Calculated properties

[DFT-r2SCAN] glassy Ti₀.₅₈Ca₀.₂₄La₀.₁₂W₀.₀₆ (remark: a learned potential made the glass; the alloy has partly unmixed): harmonic heat capacity at 100 K = 0.263 J/g·K, harmonic heat capacity at 150 K = 0.318 J/g·K, harmonic heat capacity at 200 K = 0.343 J/g·K, harmonic heat capacity at 250 K = 0.356 J/g·K, harmonic heat capacity at 300 K = 0.364 J/g·K, harmonic heat capacity at 400 K = 0.372 J/g·K
[r2SCAN+rVV10] In₀.₈₅Si₀.₀₈Mg₀.₀₇Ox glass (remark: a learned potential made the glass): harmonic heat capacity at 500 K = 0.448 J/g·K, harmonic heat capacity at 600 K = 0.461 J/g·K
[r2SCAN+rVV10] amorphous Ge12Sb11Te72Se5 (remark: a learned potential made the glass): harmonic heat capacity at 100 K = 0.175 J/g·K, harmonic heat capacity at 150 K = 0.193 J/g·K, harmonic heat capacity at 200 K = 0.200 J/g·K, harmonic heat capacity at 250 K = 0.204 J/g·K, harmonic heat capacity at 300 K = 0.206 J/g·K, harmonic heat capacity at 400 K = 0.208 J/g·K
[r2SCAN+rVV10] Se₀.₃₃Te₀.₂₇As₀.₂Ge₀.₂ glass (remark: a learned potential made the glass): harmonic heat capacity at 100 K = 0.199 J/g·K, harmonic heat capacity at 150 K = 0.234 J/g·K, harmonic heat capacity at 200 K = 0.250 J/g·K, harmonic heat capacity at 250 K = 0.259 J/g·K, harmonic heat capacity at 300 K = 0.264 J/g·K, harmonic heat capacity at 400 K = 0.270 J/g·K
[r2SCAN+rVV10] B₀.₄₂Al₀.₃₉Ba₀.₁₉Ox glass (remark: a learned potential made the glass): harmonic heat capacity at 500 K = 0.745 J/g·K, harmonic heat capacity at 600 K = 0.790 J/g·K
[r2SCAN+rVV10] silicon-selenium glass (40 at.% Si and 60 at.% Se) (remark: a learned potential made the glass): harmonic heat capacity at 100 K = 0.228 J/g·K, harmonic heat capacity at 150 K = 0.289 J/g·K, harmonic heat capacity at 200 K = 0.330 J/g·K, harmonic heat capacity at 250 K = 0.357 J/g·K, harmonic heat capacity at 300 K = 0.375 J/g·K, harmonic heat capacity at 400 K = 0.395 J/g·K
[r2SCAN+rVV10] Sn₀.₆₉Zn₀.₂₅Ga₀.₀₆Ox glass (remark: a learned potential made the glass): harmonic heat capacity at 500 K = 0.467 J/g·K, harmonic heat capacity at 600 K = 0.482 J/g·K
[r2SCAN+rVV10] Nb₀.₆₂Ti₀.₂W₀.₁₁Si₀.₀₇Ox glass (remark: a learned potential made the glass; the cells have voids): harmonic heat capacity at 500 K = 0.580 J/g·K, harmonic heat capacity at 600 K = 0.603 J/g·K
[r2SCAN+rVV10] amorphous Al50Si50 oxynitride with 10% N (remark: a learned potential made the glass): harmonic heat capacity at 500 K = 0.990 J/g·K, harmonic heat capacity at 600 K = 1.05 J/g·K
[r2SCAN+rVV10] Si₉N glass (2.432 g/cc) (remark: a learned potential made the glass): harmonic heat capacity at 500 K = 0.844 J/g·K, harmonic heat capacity at 600 K = 0.869 J/g·K
[r2SCAN+rVV10] amorphous Hf64Lu36 oxide (remark: a learned potential made the glass): harmonic heat capacity at 500 K = 0.308 J/g·K, harmonic heat capacity at 600 K = 0.317 J/g·K
[r2SCAN+rVV10] amorphous In81Sn11Zn8 oxide (remark: a learned potential made the glass): harmonic heat capacity at 100 K = 0.167 J/g·K, harmonic heat capacity at 150 K = 0.242 J/g·K, harmonic heat capacity at 200 K = 0.298 J/g·K, harmonic heat capacity at 250 K = 0.339 J/g·K, harmonic heat capacity at 300 K = 0.367 J/g·K, harmonic heat capacity at 400 K = 0.403 J/g·K